Calculated properties

Crystal & Symmetry & Case & Functional & Remark & Result \\
\hline
orthorhombic In3PAs2(100) surface & #44 & 6.4 Å film & LDA & - & electron affinity χ 4.65 eV \\
rhombohedral CrMn3Te8 & #166 & ultrathin sheet, 2 layers & LDA & - & calculated band-gap energy 0.00 eV \\
orthorhombic SnGeSSe(100) surface & #59 & 4.0 Å film & r2SCAN & - & electron affinity χ 3.70 eV \\
tetragonal Ag2In2Sn(101) surface & #127 & 9.1 Å film & PBEsol+D3(BJ) & doubtful & electronic density of states near the Fermi level (within about 0.2 eV) 0.400 states/eV per atom \\